Simulation summary

1. ZrVO4F in C2/m: HSE calculated band gap E_g 4.24 eV